Calculated properties

Calculations on orthorhombic MgHgSe2 (space group #31) with hybrid DFT (HSE06) yield a net magnetic moment μ of 0.00 μ_B/atom.
Calculations on tetragonal Tl24MgHg7Br40 (space group #119) with HSEsol yield a net magnetic moment μ of 0.00 μ_B/atom.
Calculations on trigonal MgGeTeO6 (space group #149) with DFT (r2SCAN) yield a net magnetic moment μ of 0.00 μ_B/atom.
With DFT (r2SCAN), we obtain for SrCu3Si2 (space group Cmcm) a net magnetic moment μ of 0.00 μ_B/atom.
With DFT (r2SCAN), we obtain for Sr2CuFeO3S (space group P4/nmm) a net magnetic moment μ of 0.00 μ_B/atom.
Calculations on CaZr4S8 (space group R-3m) with r2SCAN+rVV10 yield a net magnetic moment μ of 0.00 μ_B/atom.
Calculations on AlS (space group R-3m) with r2SCAN+rVV10 yield a net magnetic moment μ of 0.00 μ_B/atom.
Calculations on triclinic NiIr7N16 (space group #1) with HSEsol yield a net magnetic moment μ of 0.00 μ_B/atom.